Formula, Case, Method, Remark, Mean initial-state O 1s binding-energy shift (relative to the same atoms without the defect) [eV]
a-In-Ga-O (cation ratio In:Ga = 1:5), "12 O atoms (those within 4 Å of the defect) at interstitial H (charge -1; as H on metal; nearest metals In at 1.8 Å, In at 2.0 Å, Ga at 2.8 Å, Ga at 2.8 Å and In at 3.2 Å)", r²SCAN, "not checked against measurements; a learned potential made the glass; usually not the lowest form at this charge; includes a lasting rearrangement of the glass; without the cell's charged background, about 0.2 eV higher per unit of positive charge", -0.06
amorphous In-Ga oxide (In:Ga = 2:1), "11 non-hydroxyl O atoms (those within 4 Å of the defect) at interstitial H (charge +1; as a hydroxyl; nearest metals Ga at 2.6 Å, In at 2.7 Å, In at 2.8 Å, In at 2.8 Å and Ga at 3.1 Å)", r²SCAN, "not checked against measurements; a learned potential made the glass; without the cell's charged background, about 0.2 eV higher per unit of positive charge", 0.15